Simulation summary

Task: estimate the r2SCAN result for Zn solute atom in the Σ7 (321)/[-111] symmetric tilt GB in face-centred cubic Cu (on a Cu site at a distance of 1.1 Å from the grain boundary plane, 1 solute atom per 0.96 nm² of boundary) (remark: this method missed its lab check).
Answer: solute segregation energy, referenced to a substitutional site in bulk Cu (negative values favour segregation) -0.08 eV